Computed values

Compound; Case; Functional; Minimum optical phonon frequency ω_min at the Γ point (imaginary modes negative) [1/cm]
BSb (boron antimonide); nanosheet; LAK; 73.83